crystal	symmetry	case	functional	remark	result
orthorhombic Hf8Au2SiGeC4	Imm2, orthorhombic	-	LDA	doubtful: it includes the strain energy of another functional's geometry	heat of formation -0.83 eV atom⁻¹
hexagonal nickel chloride (NiCl2)	P6_3mc, hexagonal	atomically thin sheet, 2 layers thick	TASK	-	IP 7.39 eV
tetragonal IrRh2Al3(1 1 0) surface	P4/mmm, tetragonal	8.4 Å thick	OFR2	-	vacuum work function 4.91 eV
monoclinic Mo2Co2IrSi4	Cm, monoclinic	-	PBEsol	-	volume per atom 14.3 Å^3/atom
cubic FeRhCoGa	F-43m, cubic	-	HSE06	doubtful: it includes the strain energy of another functional's geometry	heat of formation -0.63 eV atom⁻¹
tetragonal BeAg2I4(1 0 1) surface	I-42m, tetragonal	11.2 Å thick	HSE06	-	computed lowest direct band-gap energy E_dir 3.867 eV
AlB2-type zirconium diboride	P6/mmm, hexagonal	point defect W_Zr, 1-in-8 replacement	PBEsol	-	electronic DOS in a window of about ±0.4 eV centered on the Fermi energy 0.177 states/eV per atom
tetragonal BaSrTe2(1 1 0) surface	P4/mmm, tetragonal	17.0 Å thick	PBEsol	-	IP 4.34 eV